Calculated properties

When As substituting for N (site 4 of 4) in Ga5Al2N7 in Imm2 (2.86% As) is calculated with DFT (LDA), the calculated width of the largest electronic gap close to EF is 1.661 eV and the calculated highest occupied to lowest unoccupied eigenvalue gap is 1.661 eV.